First-principles data

Crystal & Space group & Method & Remark & Formation energy referenced to the I4/m phases of TiCu4 and TiAl4 [meV per atom] \\
\hline
TiAlCu3 & R3m & EAM (force field) & doubtful: the cell and its end members may not have kept one structure & -49.66 \\
TiAl3Cu & Cm & PBEsol & doubtful: the cell and its end members may not have kept one structure & 14.32 \\
TiAl2Cu2 & R-3m & PBEsol & doubtful: the cell and its end members may not have kept one structure & -25.07 \\